Calculated properties

SiC in P63mc, Cu on Si's site at the C core of the basal 30° Shockley partial, 4H polytype, Burgers vector 1/3⟨1-100⟩, line along ⟨11-20⟩, glide plane (0001), core structure: glide set, with its core atoms paired along the line, one defect per 12.3 Å of line by DFT-r2SCAN (remark: this method missed its lab check in Si) → Eb to the dislocation (q = -1, Eb > 0 attractive) 1.79 eV, Eb to the dislocation (q = 0, Eb > 0 attractive) 1.67 eV
Si in Fd-3m, Bi on Si's site at the 30° Shockley partial, Burgers vector 1/6⟨112⟩, line along ⟨110⟩, glide plane (111), core structure: glide set, with its core atoms paired along the line, one defect per 15.4 Å of line by DFT-r2SCAN (remark: this method missed its lab check) → Eb to the dislocation (q = +1, Eb > 0 attractive) 0.33 eV